Crystal & Case & Functional & Remark & Result \\
\hline
Mo(PhEt)2-exposed amorphous SiO2 (4.1 OH·nm⁻²) carrying O-Mo(PhEt)(PhEt·H)* from reaction with O-H* & reaction Mo(PhEt)(PhEt·H)* + H2 → Mo(PhEt·H)(H2)* + PhEt (with the co-reactant's H-H bond parted), at a gas pressure of 10 Pa, in a 1.45 nm² simulation cell & transition-state theory on rev-vdW-DF2//r2SCAN+rVV10 & not checked against measurements; a lower path may exist; one patch of a glass that a learned potential made; the precursor's own reaction is doubtful; the slab has a lower form & log10 of the rate constant of the reaction from the adsorbed state in s⁻¹ (250 °C) 1.2 \\
pristine Co(0001) & reaction Ru(chd)(CO)3 → Ru(CO)3* + chd* (Ru(chd)(CO)3 = tricarbonyl(1,3-cyclohexadiene)ruthenium), at a gas pressure of 10 Pa, in a 0.84 nm² simulation cell & transition-state theory on optB88-vdW//r2SCAN+rVV10 & r2SCAN+rVV10 missed its lab check on sticking probabilities; from a constrained structure, not a true saddle; with estimated vibrations & log10 of the rate constant of the reaction from the adsorbed state in s⁻¹ (250 °C) 4.6 \\
non-crystalline Al2O3 with 7.2 surface OH groups per square nanometer & reaction [C6H6N]* + GaCl3 → Cl* + [C6H6N]GaCl2 at a full inhibitor layer of aniline (bound by aniline + OH* → C6H6N* + H2O; 4.5 per nm²), less one molecule per cell,, at a gas pressure of 10 Pa, in a 1.11 nm² simulation cell & transition-state theory on ωB97M-V//r2SCAN+rVV10 & not checked against measurements; from a constrained structure, not a true saddle; one patch of a glass that a learned potential made; the slab has a lower form; with estimated vibrations & log10 of the rate constant of the reaction from the adsorbed state in s⁻¹ (250 °C) 5.1 \\
pristine W(110) & reaction [C2H5O]* + Ru(tmm)(CO)3 → [C2H5O]Ru(tmm)(CO)2* + CO (Ru(tmm)(CO)3 = tricarbonyl(trimethylenemethane)ruthenium) at a full inhibitor layer of ethanol (bound by EtOH → C2H5O* + ½ H2; 6.7 per nm²), at a gas pressure of 10 Pa, in a 1.48 nm² simulation cell & transition-state theory on rev-vdW-DF2//r2SCAN+rVV10 & not checked against measurements; from a constrained structure, not a true saddle; with estimated vibrations & log10 of the rate constant of the reaction from the adsorbed state in s⁻¹ (250 °C) -40.4 \\
pristine Ru(0001) & reaction TaCl5 → TaCl4* + Cl* at a full inhibitor layer of butanethiol (bound by BuSH → C4H9S* + ½ H2; 5.7 per nm²), at a gas pressure of 10 Pa, in a 1.57 nm² simulation cell & transition-state theory on optB88-vdW//r2SCAN+rVV10 & not checked against measurements; an unconfirmed saddle; the inhibitors move aside, over an unknown barrier; with estimated vibrations & log10 of the rate constant of the reaction from the adsorbed state in s⁻¹ (400 °C) -3.0 \\
hydroxylated hexagonal La2O3(0001), with 10.0 OH per nm² & reaction MoCl5 → MoCl4* + Cl* at a full inhibitor layer of aniline (bound by aniline + OH* → C6H6N* + H2O; 3.3 per nm²), 1.20 nm² cell, gas at 10 Pa & transition-state theory on optB88-vdW//r2SCAN+rVV10 & not checked against measurements; a higher saddle may lie on the way; an unconfirmed saddle; other bonds change too; the adsorbed precursor is ionized, so this holds only at about one per cell; the inhibitors move aside, over an unknown barrier; the slab has a lower form; the surface has many forms, and lower ones may exist; with estimated vibrations & log10 of the rate constant of the reaction from the adsorbed state in s⁻¹ (400 °C) 5.1 \\
monoclinic HfO2(001) (aminated, bridging NH2: 3.8 nm⁻², bridging OH: 3.8 nm⁻²) & reaction N-H* + Hf(NMe2)4 → N-Hf(NMe2)3* + HNMe2 (Hf(NMe2)4 = tetrakis(dimethylamido)hafnium), at a gas pressure of 10 Pa, in a 1.06 nm² simulation cell & transition-state theory on ωB97M-V//r2SCAN+rVV10 & r2SCAN+rVV10 missed its lab check on sticking probabilities; crowded by its periodic images; the slab has a lower form; with estimated vibrations & log10 of the rate constant of the reaction from the adsorbed state in s⁻¹ (250 °C) 7.0 \\
pristine Cu(111) & reaction SiMe2Cl2 → C2H5Cl2Si* + H* (by C-H scission; SiMe2Cl2 = dichlorodimethylsilane), at a gas pressure of 10 Pa, in a 0.88 nm² simulation cell & transition-state theory on rev-vdW-DF2//r2SCAN+rVV10 & this method missed its lab check on sticking probabilities; with estimated vibrations & log10 of the rate constant of the reaction from the adsorbed state in s⁻¹ (250 °C) -1.1 \\
amorphous WO3 with 4.1 OH per nm² (a model of tungsten's native oxide), carrying the product of O-H* + Mo(cht)(CO)3 → O-Mo(CO)3(cht·H)* & reaction Mo(CO)3(cht·H)* + H2 → MoH(CO)3(cht·H)* + H* (with that H on an atom that held the fragment), at a gas pressure of 10 Pa, in a 1.46 nm² simulation cell & transition-state theory on HSE06-D3(BJ)//r2SCAN+rVV10 & not checked against measurements; a lower path may exist; an unconfirmed saddle; one patch of a glass that a learned potential made; the precursor's own reaction is doubtful; with estimated vibrations & log10 of the rate constant of the reaction from the adsorbed state in s⁻¹ (250 °C) -1.2 \\
Si(100)-(2×1) surface with one NH2 and one H per dimer and all NH2 groups aligned on one side of the row & reaction Mo(CO)6 → MoC6O6(NH2)* (in which the surface's Si-N bond parts, with what it took from the surface in brackets), at a gas pressure of 10 Pa, in a 1.18 nm² simulation cell & transition-state theory on HSE06-D3(BJ)//r2SCAN+rVV10 & r2SCAN+rVV10 missed its lab check on sticking probabilities; with estimated vibrations & log10 of the rate constant of the reaction from the adsorbed state in s⁻¹ (250 °C) -0.5 \\
β-Si3N4(0001) with Si-H and NH surface densities of 6.0 and 6.0 nm⁻² & reaction N-H* + RuCp2 → N-Ru(C5H5)* + CpH (RuCp2 = bis(cyclopentadienyl)ruthenium), at a gas pressure of 10 Pa, in a 1.50 nm² simulation cell & transition-state theory on HSE06-D3(BJ)//r2SCAN+rVV10 & r2SCAN+rVV10 missed its lab check on sticking probabilities; with estimated vibrations & log10 of the rate constant of the reaction from the adsorbed state in s⁻¹ (250 °C) -17.5 \\
4H-SiC(0001), with one H on each top Si atom & reaction Si-H* + Ru(PhEt)(Et-chd) → Si-Ru(PhEt)(Et-chd·H)* (Ru(PhEt)(Et-chd) = (1-ethyl-1,4-cyclohexadiene)(ethylbenzene)ruthenium), 0.98 nm² cell, gas at 10 Pa & transition-state theory on rev-vdW-DF2//r2SCAN+rVV10 & this method missed its lab check on sticking probabilities; a lower path may exist; crowded by its periodic images; its electronic state is in doubt; on the hexagonally stacked one of this polytype's two terraces; the path was followed in a higher electronic state; the saddle may be that of another motion; with estimated vibrations & log10 of the rate constant of the reaction from the adsorbed state in s⁻¹ (250 °C) -15.6 \\
native cobalt oxide, modelled as wurtzite CoO(0001) with 5.7 bridging OH/nm² & reaction MoO2Cl2 → MoO2Cl* + Cl* at a full inhibitor layer of 3-hexyne (bound by hexyne + H* → C6H11*; 2.8 per nm²), at a gas pressure of 10 Pa, in a 1.40 nm² simulation cell & transition-state theory on optB88-vdW//r2SCAN+rVV10 & not checked against measurements; from a constrained structure, not a true saddle; the top may be a constrained point on the way into the layer; this method nearly closes the oxide's gap; with estimated vibrations & log10 of the rate constant of the reaction from the adsorbed state in s⁻¹ (400 °C) 1.7 \\
pristine Mo(110) & reaction ZnEt2 → ZnEt* + Et* (ZnEt2 = diethylzinc) at a full inhibitor layer of butanethiol (bound by BuSH → C4H9S* + ½ H2; 5.9 per nm²), less one molecule per cell,, at a gas pressure of 10 Pa, in a 1.54 nm² simulation cell & transition-state theory on optB88-vdW//r2SCAN+rVV10 & not checked against measurements; from a constrained structure, not a true saddle; the top may be a constrained point on the way into the layer; with estimated vibrations & log10 of the rate constant of the reaction from the adsorbed state in s⁻¹ (250 °C) 7.8 \\
hydroxylated wurtzite ZnO(0001) (5.6 bridging OH/nm²) & reaction MoCl5 → MoCl4* + Cl* at a full inhibitor layer of aniline (bound by aniline + OH* → C6H6N* + H2O; 4.9 per nm²), at a gas pressure of 10 Pa, in a 1.44 nm² simulation cell & transition-state theory on rev-vdW-DF2//r2SCAN+rVV10 & not checked against measurements; a structure isn't fully relaxed; from a constrained structure, not a true saddle; the adsorbed precursor is ionized, so this holds only at about one per cell; the polar slab has an unscreened field; with estimated vibrations & log10 of the rate constant of the reaction from the adsorbed state in s⁻¹ (400 °C) -41.1 \\
amorphous MoO3 with 4.1 OH per nm² (a model of molybdenum's native oxide), carrying the product of Ru(chd)(CO)3 → Ru(chd)(CO)2* + CO & reaction Ru(chd)(CO)2* + H2 → RuH(CO)2(chd·H)*, at a gas pressure of 10 Pa, in a 1.46 nm² simulation cell & transition-state theory on rev-vdW-DF2//r2SCAN+rVV10 & not checked against measurements; its electronic state is in doubt; one patch of a glass that a learned potential made; the precursor's own reaction is doubtful; with estimated vibrations & log10 of the rate constant of the reaction from the adsorbed state in s⁻¹ (250 °C) 5.4 \\